[r²SCAN+D3(BJ)+SOC] Se6 Te1 Ti2 (space group #12), two-dimensional crystal, 2 monolayers: electron affinity = 5.26 eV
[MS1] I4 Mg1 V1 (space group #10), two-dimensional crystal, 2 monolayers: electron affinity = 2.79 eV
[hybrid DFT (HSE06)] Cd2 Pb1 Se1 Te2 (space group #8), (010) surface plane, film thickness 4.5 Å: electron affinity = 3.17 eV
[HISS] Ag1 K2 Se4 V1 (space group #70), (100) surface plane, film thickness 4.4 Å: electron affinity = 3.66 eV
[hybrid DFT (HSE06)] ordered In0.5Ga0.5P0.75As0.25 (space group #156), (11-20) surface plane, film thickness 10.1 Å: electron affinity = 3.59 eV
[DFT-PBEsol] Ca1 Mg2 S3 (space group #71), (010) surface plane, film thickness 8.1 Å: electron affinity = 2.13 eV
[hybrid DFT (HSE06)] Ge1 N4 Si2 (space group #11), (010) surface plane, film thickness 4.4 Å: electron affinity = 4.82 eV
[rVV10] Sb6 Se4 Te5 (space group #12), two-dimensional crystal, 2 monolayers: electron affinity = 4.95 eV
[r²SCAN+D3(BJ)-ATM] Cu2 Mg1 Se2 (space group #166), (11-20) surface plane, film thickness 3.9 Å: electron affinity = 3.36 eV
[mBEEF] Ga6P2As3Sb (space group Cm), (010) surface, 12.0 Å film: electron affinity = 3.95 eV
[DFT-PBEsol] Mg3MnO4 (space group I4/mmm), (100) surface, 4.3 Å film (remark: not the ground state): electron affinity = 2.33 eV
[r²SCAN+D3(BJ)] SbS2 (space group C2/m), sheet, 2 layers (remark: doubtful): electron affinity = 3.79 eV
[AM05] MgInBr3 (space group Pnma), (010) surface, 5.9 Å film: electron affinity = 2.55 eV
[rev-vdW-DF2] Br1 In1 S2 Sn1 (space group #11), two-dimensional crystal, 2 monolayers: electron affinity = 4.84 eV
[SCAN+rVV10] Al2PSb (space group Pmc21), (110) surface, 10.6 Å film: electron affinity = 3.87 eV
[hybrid DFT (HSE06)] ordered Rb0.6Li0.4I (space group #71), (010) surface plane, film thickness 9.1 Å: electron affinity = 1.79 eV
[rVV10] Hf1 S4 Sn1 (space group #15), two-dimensional crystal, 1-layer: electron affinity = 5.87 eV
[hybrid DFT (HSE06)] Ag1 O4 P1 Zn1 (space group #82), (100) surface plane, film thickness 5.1 Å: electron affinity = 3.93 eV
[r²SCAN+D3(BJ)] As2 S1 Te2 (space group #2), two-dimensional crystal, 2 monolayers: electron affinity = 4.97 eV
[hybrid DFT (HSE06)] Bi2 F2 O1 Sr2 Ti2 (space group #139), (100) surface plane, film thickness 4.1 Å (remark: doubtful: this k-mesh is coarse for a metal): electron affinity = 3.08 eV
[hybrid DFT (HSE06)] Mg1 O4 Ru1, (001)-oriented film, thickness ≈ 8 Å, indexed as {101} in the underlying tetragonal cell, S substituted for the outermost O (remark: doubtful): electron affinity = 5.89 eV
[hybrid DFT (HSE06)] Al1 As2 In2 Sb1 (space group #8), (010) surface plane, film thickness 8.6 Å: electron affinity = 3.67 eV
[HSE12s] Cl2 O2 W1 (space group #9), two-dimensional crystal, 1-layer: electron affinity = 5.84 eV
[DFT-PBEsol] Br3 Hg1 Rb1 (space group #12), (001) surface plane, film thickness 20.4 Å: electron affinity = 4.03 eV
[DFT-PBEsol] Mg1 Pb4 Se5 (space group #12), (110) surface plane, film thickness 12.0 Å: electron affinity = 3.60 eV
[HSEsol] S2 Ti1, two-dimensional crystal: electron affinity = 5.55 eV
[HSE12] Br5 Fr2 Na3 (space group #12), (010) surface plane, film thickness 7.0 Å: electron affinity = 1.71 eV
[TASK] Mg2 O3 Zn1 (space group #36), (100) surface plane, film thickness 4.9 Å: electron affinity = 0.77 eV
[vdW-DF2] Al1 As2 Ga2 P1 (space group #44), (010) surface plane, film thickness 5.9 Å: electron affinity = 4.84 eV
[PBEsol+D3(BJ)] F1 Ga1 Se1 (space group #58), two-dimensional crystal, 1-layer: electron affinity = 4.50 eV
[HLE16] Cs1 F6 I1 (space group #148), (11-20) surface plane, film thickness 16.2 Å: electron affinity = 5.53 eV
[DFT (LDA)] Bi1 Cs1 Ga1 H1 (space group #156), (11-20) surface plane, film thickness 9.1 Å: electron affinity = 2.88 eV